Simulation summary

Q: What does GGA-PBEsol give for Na<sub>6</sub>CTe in R-3m?
A: The crystal density is 2.101 g/cm^3, the mean nearest-neighbour distance is 2.731 Å, the a-axis length is 4.896 Å, the cell length c is 31.69 Å and the average nearest-neighbor distance at the 8-coordinate Te site is 3.315 Å.

Q: What does rev-vdW-DF2 give for CaSn<sub>3</sub>O<sub>4</sub> in Cm?
A: The crystal density is 5.569 g/cm^3, the mean nearest-neighbour distance is 2.172 Å, the a-axis length is 4.945 Å, the unit cell dimension b is 4.692 Å, the cell length c is 11.92 Å and the ∠(a, c) of the conventional cell is 97.30 °.

In the lab, BP (cubic, F-43m) shows a density of 2.97 g/cm³.
Q: What does rev-vdW-DF2 give for BP in P63/mmc?
A: The crystal density is 2.178 g/cm^3, the mean nearest-neighbour distance is 1.856 Å, the a-axis length is 3.215 Å, the cell length c is 7.119 Å and the average nearest-neighbor distance at the 3-coordinate P site is 1.856 Å.

In the lab, Ni2Si (orthorhombic, Pnma) shows a density of 7.4 g/cm³ (298 K).
Task: estimate the GGA-PBEsol result for Ni2Si in I4/mmm.
Answer: crystal density 6.660 g/cm^3, mean nearest-neighbour distance 2.278 Å, a-axis length 3.623 Å, cell length c 5.526 Å and average nearest-neighbor distance at the 10-coordinate Ni site 2.489 Å

Task: estimate the GGA-PBE result for YInSc<sub>4</sub>Al<sub>2</sub>N<sub>8</sub> in Cm.
Answer: crystal density 4.040 g/cm^3, mean nearest-neighbour distance 2.024 Å, a-axis length 13.57 Å, unit cell dimension b 6.856 Å, cell length c 4.856 Å and ∠(a, c) of the conventional cell 90.24 °

Q: What does GGA-PBE give for Y2HfNbO7 in Cm?
A: The crystal density is 6.122 g/cm^3, the mean nearest-neighbour distance is 2.082 Å, the a-axis length is 27.83 Å, the unit cell dimension b is 3.954 Å, the cell length c is 5.535 Å and the ∠(a, c) of the conventional cell is 91.39 °.

In experiments on LaSb (Fm-3m), a = 6.49 Å (rock salt).
Task: estimate the GGA-PBEsol result for rock-salt LaSb in Fm-3m.
Answer: crystal density 6.450 g/cm^3, mean nearest-neighbour distance 3.225 Å, a-axis length 6.451 Å and average nearest-neighbor distance at the 6-coordinate La site 3.225 Å

Task: estimate the GGA-PBEsol result for CoNi<sub>2</sub>Sn<sub>6</sub> in I4/mmm.
Answer: crystal density 8.422 g/cm^3, mean nearest-neighbour distance 2.657 Å, a-axis length 4.356 Å, cell length c 18.47 Å and mean first-shell distance ⟨R⟩ for the Sn site 2.871 Å